With HSE, we obtain for Na2NiBr4 in Cmmm, #65 a computed E_g of 3.7 eV.
With r²SCAN+rVV10, we obtain for Cs2RhOCl5 in Cmcm, #63 a magnetization M of 0.0 μB per atom.
Calculations on FeThN2 in P4/mmm, #123 (no spin) with r²SCAN yield a formation energy from the elements of -1.0 eV per atom.
Calculations on aluminium hydroxide (Al(OH)3) in Cm, #8 with r²SCAN+rVV10 yield a magnetization M of 0.0 μB per atom.
Calculations on ScVRe in Imma with GGA-PBE yield a magnetization M of 0.0 μB per atom.
When LiMgBi (F-43m) is measured, the band gap is 0.4 eV (antifluorite type). Calculations on half-Heusler LiMgBi in F-43m, #216 with HSE yield a computed E_g (direct) of 0.74 eV.
With r²SCAN, we obtain for KNbWO6 in P3 a formation energy from the elements of -2.6 eV per atom.
With r²SCAN+U, we obtain for CsMnCl4 in P2_1/c, #14 a site magnetic moment (max.) of 3.81 Bohr magnetons, a μ_0M of 0.00 T and a magnetic energy difference ΔE = E_other − E_FM (lowest-energy other order) of -2 meV per magnetic atom.